First-principles data

According to r²SCAN, the (130) facet of calcium titanium oxide CaTi2O4 (Cmcm) has a surface energy of 1.03 J/m2.
At the r²SCAN level, the (30-2) facet of strontium platinum germanide SrPt2Ge2 (P21/c) shows a surface energy of 0.92 J/m2.
According to r²SCAN+rVV10, the (010) facet of cesium thulium cobalt sulfide CsTmCoS3 (Cmcm) has a surface energy of 0.42 J/m2.
According to r²SCAN, a Sr2OBr2(010) slab (Ibam) has a surface energy of 0.30 J/m2.
At the r²SCAN+rVV10 level, the (11-1) surface of Se8S (C2) shows a surface energy of 0.21 J/m2.
According to r²SCAN, the (0001) surface of Cu2BN (R3m) has a surface energy of 0.09 J/m2.
According to r²SCAN+rVV10, a NbZrMnK5O5F6(100) slab (P-421m) has a surface energy of 0.82 J/m2.
At the r²SCAN level, a TiGeO4(100) slab (I41md) shows a surface energy of 0.73 J/m2.
At the r²SCAN level, the (101) surface of BaLa2O4 (Pnma) shows a surface energy of 0.88 J/m2.
At the r²SCAN+rVV10 level, an intermetallic Rh3InBi2(20-21) slab (P-6m2) shows a surface energy of 1.23 J/m2.
At the r²SCAN level, a V2SiO5(001) slab (Fddd) shows a surface energy of 1.38 J/m2.
According to r²SCAN+rVV10, a BeSiS3(110) slab (C2221) has a surface energy of 0.44 J/m2.
According to r²SCAN, the (101) facet of lanthanum nickel phosphide LaNi2P2 (I4/mmm) (NM calculation) has a surface energy of 1.15 J/m2.
At the r²SCAN+U+rVV10 level, the (001) surface of MnV5Cl12 (C2/m) shows a surface energy of 0.11 J/m2.
According to r²SCAN, the (211) facet of samarium nickel carbide SmNiC2 (Amm2) (NM calculation) has a surface energy of 1.72 J/m2.
According to r²SCAN+rVV10, the (21-31) surface of Tl2W3Te7I6 (P31m) (remark: perhaps lowered by a distortion) has a surface energy of 0.18 J/m2.